DFT results

Within r2SCAN+rVV10, one H2 molecule in standard-density a-SiO2 network prepared by the bond-switch technique (transition state with closest guest–host pair H···O at 2.41 Å, in one cell's bottleneck, bounded by a ring of 8 Si plus 8 O and centred 2.12 Å from the nearest atom of the glass without the guest) (remark: the glass is a bond-switching model) is found to have an ω_harm of the guest (highest mode, fixed host) of 4450 1/cm, a 2nd highest harmonic frequency of the guest (host atoms fixed) of 690 1/cm, a 3rd highest guest harmonic frequency in the frozen-host approximation of 360 1/cm, a harmonic wavenumber ν̃ of the 4th highest guest mode in a rigid glass matrix of 310 1/cm and a harmonic wavenumber ν̃ of the 5th highest guest mode in a rigid glass matrix of 120 1/cm. Within r2SCAN+rVV10, one triplet O2 molecule in OSG network (SiCOH) of composition Si22C22O33H66 with as many CH3 groups as silicon atoms (TS geometry at one supercell's bottleneck, centred 1.68 Å from the nearest atom of the empty host, with a closest O–H contact of 2.18 Å) (remark: the glass is a bond-switching model; the search can miss sites where the gas takes an electron or reacts; what the saddle joins is unconfirmed; the barrier is only a lower bound for its path; a lower path may be missing; the top is approximate, as no saddle converged) is found to have an ω_harm of the guest (highest mode, fixed host) of 1630 1/cm, a 2nd highest harmonic frequency of the guest (host atoms fixed) of 180 1/cm, a 3rd highest guest harmonic frequency in the frozen-host approximation of 160 1/cm, a harmonic wavenumber ν̃ of the 4th highest guest mode in a rigid glass matrix of 130 1/cm and a harmonic wavenumber ν̃ of the 5th highest guest mode in a rigid glass matrix of 100 1/cm. Within r2SCAN+rVV10, one Ar atom in OSG (SiCOH) with two methyl groups per three Si atoms (modeled as Si27C18O45H54) (static geometry at the minimum-energy site of one simulation cell, centre 2.79 Å from the closest atom of the guest-free glass, closest contact Ar···H = 2.89 Å) (remark: the glass is a bond-switching model) is found to have an ω_harm of the guest (highest mode, fixed host) of 70 1/cm, a 2nd highest harmonic frequency of the guest (host atoms fixed) of 60 1/cm and a 3rd highest guest harmonic frequency in the frozen-host approximation of 40 1/cm. One N2 molecule in ZrO2 in the amorphous state (static geometry at the minimum-energy site of one simulation cell, centre 2.21 Å from the closest atom of the guest-free glass, closest contact N···O = 2.24 Å) was studied in r2SCAN+rVV10 (remark: a learned potential made the glass; for the intact gas, which may also react with the glass), where its ω_harm of the guest (highest mode, fixed host) equals 2430 1/cm, its 2nd highest harmonic frequency of the guest (host atoms fixed) equals 400 1/cm, its 3rd highest guest harmonic frequency in the frozen-host approximation equals 340 1/cm, its harmonic wavenumber ν̃ of the 4th highest guest mode in a rigid glass matrix equals 260 1/cm, its harmonic wavenumber ν̃ of the 5th highest guest mode in a rigid glass matrix equals 220 1/cm and its harmonic wavenumber ν̃ of the 6th highest guest mode in a rigid glass matrix equals 130 1/cm.